Mn2C in Pnnm (double counting: fixed, bands: r2scan, kelvin: 600) was studied in r²SCAN+DMFT at 600 K with a fixed double counting, paramagnetic, where its paramagnet's gap by DMFT equals 0.0 eV, its lasting local moment by DMFT equals 1.68 μB and its instantaneous local moment by DMFT equals 2.53 μB. Within r²SCAN+DMFT at 600 K with a fixed double counting, paramagnetic, GdTi₄Fe₅ in P4/m (double counting: fixed, bands: r2scan, kelvin: 600) is found to have a paramagnet's gap by DMFT of 0.0 eV, a mass enhancement by DMFT of 1.20, an electronic heat capacity coefficient γ by DMFT, per formula unit of 7.5 mJ/(mol K²), a paramagnet's largest lasting local moment along one axis by DMFT of 0.10 μB and a largest instantaneous local moment along one axis by DMFT of 1.63 μB. TaWMn4Al4Si8 in Cmmm (double counting: fixed, bands: pbesol, kelvin: 600) was studied in PBEsol+DMFT at 600 K with a fixed double counting, paramagnetic, where its paramagnet's gap by DMFT equals 0.0 eV, its mass enhancement by DMFT equals 1.14, its electronic heat capacity coefficient γ by DMFT, per formula unit equals 7.8 mJ/(mol K²), its lasting local moment by DMFT equals 0.20 μB and its largest instantaneous local moment along one axis by DMFT equals 1.79 μB. HfMoFe₄Ga₂ in P4/mmm (double counting: fixed, bands: pbesol, kelvin: 600) was studied in PBEsol+DMFT at 600 K with a fixed double counting, paramagnetic, where its paramagnet's gap by DMFT equals 0.0 eV, its paramagnet's largest lasting local moment along one axis by DMFT equals 0.28 μB and its largest instantaneous local moment along one axis by DMFT equals 1.78 μB. Within PBEsol+DMFT at 600 K with a fixed double counting, paramagnetic, Ti₂VGa in P6̄m2 is found to have a paramagnet's gap by DMFT of 0.0 eV, a mass enhancement by DMFT of 1.33, an electronic heat capacity coefficient γ by DMFT, per formula unit of 5.6 mJ/(mol K²), a largest instantaneous local moment along one axis by DMFT of 2.06 μB and a paramagnet's largest lasting local moment along one axis by DMFT of 0.64 μB. Within r²SCAN+DMFT at 600 K with a fixed double counting, paramagnetic, LuCr₂Ga₄ in I4/mmm (double counting: fixed, bands: r2scan, kelvin: 600) is found to have a paramagnet's gap by DMFT of 0.0 eV, a paramagnet's largest lasting local moment along one axis by DMFT of 0.96 μB and a largest instantaneous local moment along one axis by DMFT of 2.29 μB. Mg₂HfRh₃ in P3̄m1 was studied in r²SCAN+DMFT at 600 K with a fixed double counting, paramagnetic, where its paramagnet's gap by DMFT equals 0.0 eV, its mass enhancement by DMFT equals 1.05, its electronic heat capacity coefficient γ by DMFT, per formula unit equals 2.8 mJ/(mol K²), its largest instantaneous local moment along one axis by DMFT equals 1.09 μB and its paramagnet's largest lasting local moment along one axis by DMFT equals 0.04 μB. Within r²SCAN+DMFT at 600 K with a fixed double counting, paramagnetic, HfTi₇MnB₁₈ in C2 is found to have a paramagnet's gap by DMFT of 0.0 eV, an instantaneous local moment by DMFT of 2.57 μB and a lasting local moment by DMFT of 1.81 μB.